Calculated properties

As measured, Li3PO4 (γ, Pnma) has a band gap of 8.0 eV (single crystal). We ran r2SCAN meta-GGA on Li₃PO₄ (I-42m) and found that its theoretical bandgap energy is 6.81 eV.
When BeTe (F-43m) is calculated with r2SCAN meta-GGA, the formation energy from the elements is -0.47 eV atom⁻¹.
When Na₂CaAl₂SiO₄(PO₄)₂ (Ibca) is calculated with r2SCAN meta-GGA, the V/N is 10.0 A^3/atom.
We ran r²SCAN+rVV10 on the (001) face of YB₃O₆ (P2₁/c) and found that its VBM depth below vacuum is 6.78 eV.
We ran r2SCAN meta-GGA on Cs2MgHg2Te4 (Ibam) and found that its formation energy from the elements is -0.83 eV atom⁻¹.
We ran r2SCAN meta-GGA on the (10-1) face of Y₁₂AgNb₃O₂₈ (P2) (remark: may be polar) and found that its surface energy is 0.97 J m-2.
When Hf3WC4 (Cmmm) is calculated with r2SCAN meta-GGA, the bulk modulus K is 280 GPa.
We ran r²SCAN+rVV10 on SrMg₄Te₅ (P2₁3) and found that its mass per unit volume is 4.06 g/cc, its E_compound − E_competing phases is 71 meV per atom and its cohesive energy is 3.33 eV atom⁻¹.